Calculated properties

When neutral germanium on the silicon site (next to 3 Ge and 1 Si) in ordered Ge0.375Si0.625 (space group I-42m) (64-site supercell) is calculated with r2SCAN meta-GGA, the mean radial shift ⟨Δr⟩ of the defect's first neighbours (negative if inward) is 0.038 Å and the maximum change in position of a host atom is 0.038 Å.
We ran r2SCAN meta-GGA on a neutral silver monovacancy in AgBaBiS3 (space group P2_1/m) (24-site supercell) and found that its mean radial shift ⟨Δr⟩ of the defect's first neighbours (negative if inward) is -0.114 Å and its maximum change in position of a host atom is 0.342 Å.
When a neutral selenium monovacancy in MnNiO8Se2 (space group P-3m1) (36-site supercell) is calculated with r2SCAN meta-GGA (remark: not the ground state; doubtful), the mean radial shift ⟨Δr⟩ of the defect's first neighbours (negative if inward) is -0.067 Å and the maximum change in position of a host atom is 0.681 Å.
When a neutral cadmium monovacancy (next to 1 S and 3 Te) in Cd2STe5Zn4 (space group P1) (24-site supercell) is calculated with DFT (PBEsol), the mean radial shift ⟨Δr⟩ of the defect's first neighbours (negative if inward) is -0.241 Å and the maximum change in position of a host atom is 0.369 Å.
When a neutral Sn vacancy in HfZrSn (space group Pnma) (24-atom cell) is calculated with r2SCAN meta-GGA, the mean radial shift ⟨Δr⟩ of the defect's first neighbours (negative if inward) is -0.044 Å and the maximum change in position of a host atom is 0.176 Å.
When a neutral indium monovacancy (site 2 of 3) in ordered In0.375Ga0.625N (space group Pm) (32-site supercell) is calculated with HSE06 hybrid DFT, the mean radial shift ⟨Δr⟩ of the defect's first neighbours (negative if inward) is 0.127 Å and the maximum change in position of a host atom is 0.236 Å.
When a neutral platinum monovacancy (site 2 of 4) in Hf2Pt9Sb (space group P4/mmm) (24-site supercell) is calculated with r2SCAN meta-GGA, the mean radial shift ⟨Δr⟩ of the defect's first neighbours (negative if inward) is -0.031 Å and the maximum change in position of a host atom is 0.060 Å.
We ran r2SCAN meta-GGA on neutral cobalt on the ruthenium site (site 2 of 2) in Al6CoRh2Ru3 (space group Immm) (24-site supercell) and found that its mean radial shift ⟨Δr⟩ of the defect's first neighbours (negative if inward) is -0.016 Å and its maximum change in position of a host atom is 0.032 Å.
When a neutral indium monovacancy in ordered In0.5Ga0.5P (space group R-3m) (32-site supercell) is calculated with r2SCAN meta-GGA, the mean radial shift ⟨Δr⟩ of the defect's first neighbours (negative if inward) is -0.032 Å and the maximum change in position of a host atom is 0.598 Å.
When a neutral selenium monovacancy (site 2 of 5) in Hf4Se10Ta (space group P-3m1) (45-site supercell) is calculated with r2SCAN+D3(BJ), the mean radial shift ⟨Δr⟩ of the defect's first neighbours (negative if inward) is 0.300 Å and the maximum change in position of a host atom is 0.322 Å.
We ran r2SCAN meta-GGA on a neutral Ti vacancy (13-fold site) in Ti4CoPd (space group P4/mmm) (24-atom cell) and found that its mean radial shift ⟨Δr⟩ of the defect's first neighbours (negative if inward) is -0.025 Å and its maximum change in position of a host atom is 0.224 Å.
We ran r2SCAN meta-GGA on a neutral S vacancy (site 6 of 8) in CdHg3Zn4S8 (space group P3m1) (48-atom cell) and found that its mean radial shift ⟨Δr⟩ of the defect's first neighbours (negative if inward) is 0.050 Å and its maximum change in position of a host atom is 0.818 Å.